DFT-LDA gives the (100) surface plane of ordered Ga0.8Al0.2P in I-4m2, tetragonal (7.8 Å thick layer) an ionization energy of 5.62 eV.

vdW-DF2 predicts that an Al_Si center (site 2 of 4) in Ir2PtNiSi4 in Pm, monoclinic (substitution level 1/16) has a DOS within ~0.4 eV of E_F of 0.259 states/eV per atom.

GGA-PBE predicts that the (100) surface plane of Mg5SSe3Te in Imm2, orthorhombic (4.3 Å thick layer) has a calculated minimum direct energy gap of 2.490 eV.

GGA-PBEsol gives the (0001) surface plane of Ni3Sn in P6_3/mmc, hexagonal (8.5 Å thick layer) (remark: doubtful) a DOS within ~0.2 eV of E_F of 0.972 states/eV per atom.

GGA-PBE predicts that the (10-11) surface plane of AgIn2 in P-3m1, trigonal (13.4 Å thick layer) has a work function φ of 3.95 eV.

GGA-PBE gives a Sb_Ge center (site 2 of 2) in GeSi2N4 in Pm, monoclinic (substitution level 1/4) a M_tot per cell of 1 Bohr magnetons and a maximum spin magnetic moment on a single atom of 0.187 Bohr magnetons.

r2SCAN meta-GGA predicts that a N_O center (next to 3 Ta) in Na2ZnTaO4 in P-6m2, hexagonal (dopant: N, 25%) (remark: doubtful: the average over energy may be far from the value at the Fermi level itself, and can even change the other way) has a DOS within ~0.4 eV of E_F of 0.039 states/eV per atom.

GGA-PBEsol predicts that a (010) film of CoMnP2 (roughly 10 angstroms thick, using the ordered phase's crystallographic axes, outermost phosphorus atoms replaced by antimony) has a net magnetization of 0.44 μ_B/atom.

GGA-PBE gives a neutral Si_i center in beta-trisilicon tetranitride in P6_3/m, hexagonal (28-atom simulation cell) a maximum host-atom displacement of 0.272 angstrom.

PET-OMat-S (machine-learned potential) gives the (010) surface of Ca2PdCd in Amm2 (6.2 Å film) a γ_surf of 0.55 J/m^2.

DFT-LDA predicts that the (100) surface plane of potassium aluminum tetrafluoride in I-4m2, tetragonal (18.3 Å thick layer) has an EA of 3.41 eV.

r2SCAN meta-GGA gives the (100) surface plane of α-titanium(II) oxide (5.3 Å thick layer) a work function φ of 2.74 eV. Measurements on TiO (phase not stated) find a work function of 4.7 eV (photoemission spectroscopy).

GGA-PBEsol gives a neutral V_Pt center in FeCo6Pt in P4/mmm, tetragonal (32-atom supercell, elemental reference states) an E_f of 2.37 eV.

r2SCAN meta-GGA gives HgPb2Sn in Cm, monoclinic (remark: doubtful: it includes the strain energy of another functional's geometry) an alloy formation enthalpy from the C2/m parent compounds Pb3Sn and Hg3Sn of 6.342 meV atom⁻¹.

r2SCAN+D3(BJ) gives Sn2SSe3 in Pc a calculated energy band gap of 1.03 eV.

PBE+D3(BJ) predicts that P substituting for S (next to 3 Mo) in TiMoS4 in P-6m2 (1 in 16) has a substitution energy of 1.71 eV.

GGA-PBEsol predicts that an O_P center in niobium monophosphide in P6_3/mmc, hexagonal (dopant: O, 12.5%) has a lattice parameter along the a axis of 3.235 angstrom, a c-axis lattice parameter of 6.658 angstrom, an avg. dopant–NN distance (6 neighbors) of 2.466 angstrom and a relative change in volume per atom of -2.717 %.

GGA-PBE predicts that the (11-20) surface of BeTiB in P-6m2 (4.9 Å film) has a work function φ of 4.27 eV.

r2SCAN meta-GGA predicts that a neutral V_Si center (site 5 of 5) in CSi7 in Amm2, orthorhombic (32-site supercell, μ_C at the C-rich limit) has an E_f of 2.12 eV.

SevenNet-0 (machine-learned potential) predicts that the (001) surface plane of C49-titanium disilicide (8.9 Å thick layer) has a γ_surf of 1.35 J/m^2.

GGA-PBE predicts that the (010) surface plane of monoclinic hafnium dioxide in P2_1/c, monoclinic (7.7 Å thick layer) (remark: doubtful: it includes the strain energy of another functional's geometry) has a γ_surf of 2.61 J/m^2.

PBE+D3(BJ) gives the (10-10) surface plane of CaAgP in P-62m, hexagonal (12.0 Å thick layer) (remark: doubtful) a work function φ of 2.45 eV.

revPBE gives BaSrTi2Te6 in P-6m2, hexagonal a DOS within ~0.4 eV of E_F of 0.479 states/eV per atom.

r2SCAN meta-GGA gives the (111) surface plane of antifluorite dirhodium phosphide (19.0 Å thick layer) (remark: doubtful: it includes the strain energy of another functional's geometry) a γ_surf of 1.59 J/m^2.